First-principles data

SnHfO4 in Cmmm, #65, uniaxial strain ∥ [010]: +2%, transverse dimensions constant
functional: PBEsol
reciprocal of the direction-averaged inverse hole effective mass: 1.698 m_0
E_strain: 6.204 meV per atom
σ_uniaxial (tensile > 0): 8.312 GPa

PbCsI2Br perovskite in P4/mmm, #123
functional: r2SCAN+D3(BJ)
reciprocal of the direction-averaged inverse hole effective mass: 0.146 m_0